Calculated properties

Formula, Space group, System, experiment, Method, Result
Nb4ZnSnC2, P-6m2, -, -, SCAN, density of states N(E) averaged over approximately EF ± 0.2 eV 0.501 states/eV per atom
CoPd, P4/nmm, -, "CoPd (phase not stated): ordered moment = 2 μB (for Co, neutron diffraction)", HSE06 hybrid DFT, density of states N(E) averaged over approximately EF ± 0.2 eV 0.393 states/eV per atom; spin polarization near the Fermi level -47.40 %; maximum spin magnetic moment on a single atom 2.131 μB
Co4Ga, "I4/m, tetragonal", "-3.6% biaxial strain in (001), no Poisson relaxation", -, HSE06 hybrid DFT, density of states N(E) averaged over approximately EF ± 0.2 eV 0.269 states/eV per atom; spin polarization near the Fermi level -19.97 %; maximum spin magnetic moment on a single atom 1.731 μB
Ir5NiGe4, "Pm, monoclinic", -, -, r2SCAN meta-GGA, density of states N(E) averaged over approximately EF ± 0.2 eV 0.708 states/eV per atom
ordered Mg1.5Zn0.5Pd, "Cmmm, orthorhombic", -, -, r2SCAN meta-GGA, density of states N(E) averaged over approximately EF ± 0.2 eV 0.311 states/eV per atom
LaIrSn2, "Cmcm, orthorhombic", -, -, DFT (PBEsol), density of states N(E) averaged over approximately EF ± 0.2 eV 0.471 states/eV per atom
Ca2PtAu, Amm2, -, -, vdW-DF2, density of states N(E) averaged over approximately EF ± 0.2 eV 0.385 states/eV per atom; average Fermi velocity 6.399 10⁵ m/s
In4NPAs2, P3m1, at 2 GPa, -, HSE06 hybrid DFT, density of states N(E) averaged over approximately EF ± 0.2 eV 0.049 states/eV per atom
MgHf2C, "R3m, rhombohedral", with the lattice vectors of MgTi2C, -, WC, density of states N(E) averaged over approximately EF ± 0.2 eV 0.683 states/eV per atom; average Fermi velocity 2.913 10⁵ m/s
TaAu5, "P4/mmm, tetragonal", -, -, DFT (PBEsol), density of states N(E) averaged over approximately EF ± 0.2 eV 0.453 states/eV per atom
TiSi, "P2_13, cubic", with the lattice vectors of MnSi, -, DFT (PBEsol), density of states N(E) averaged over approximately EF ± 0.2 eV 0.689 states/eV per atom
Au2In2Sb, "P3m1, trigonal", -, -, WC, density of states N(E) averaged over approximately EF ± 0.2 eV 0.406 states/eV per atom